{"compound": "cotunnite (PbCl2)", "space_group": "Pnma", "method": "r2SCAN+rVV10", "total magnetic moment per atom [μ_B/atom]": 0.00}
{"compound": "TaTe2I2", "space_group": "P-1", "method": "r2SCAN+rVV10", "total magnetic moment per atom [μ_B/atom]": 0.00}
{"compound": "Ir2ThB2", "space_group": "Fddd", "method": "DFT (r2SCAN)", "total magnetic moment per atom [μ_B/atom]": 0.00}
{"compound": "Pt5TaSi", "space_group": "P4/mmm", "method": "DFT (r2SCAN)", "total magnetic moment per atom [μ_B/atom]": 0.00}
{"compound": "Ta2LaCaN4", "space_group": "P2/m", "method": "DFT-PBE", "total magnetic moment per atom [μ_B/atom]": 0.00}
{"compound": "Th2CsN3", "space_group": "P-3m1", "method": "r2SCAN+rVV10", "total magnetic moment per atom [μ_B/atom]": 0.00}
{"compound": "MnBi2YO8", "space_group": "C2/m", "method": "DFT (r2SCAN)", "total magnetic moment per atom [μ_B/atom]": 0.00}
{"compound": "Pd2Ba2H", "space_group": "Amm2", "method": "DFT-PBEsol", "total magnetic moment per atom [μ_B/atom]": 0.00}
{"compound": "NaAlS2", "space_group": "P3m1", "method": "r2SCAN+rVV10", "total magnetic moment per atom [μ_B/atom]": 0.00}
{"compound": "TaS2I2", "space_group": "P-1", "method": "r2SCAN+rVV10", "total magnetic moment per atom [μ_B/atom]": 0.00}
{"compound": "LiZn4Po5", "space_group": "I-4", "method": "r2SCAN+rVV10", "total magnetic moment per atom [μ_B/atom]": 0.00}
{"compound": "ZrBaF6", "space_group": "Cmme", "method": "DFT (r2SCAN)", "total magnetic moment per atom [μ_B/atom]": 0.00}